DFT-PBEsol gives B20 CoSi (P213) a lowest optical phonon frequency at Γ (imaginary shown as negative) of 200.2 cm^-1.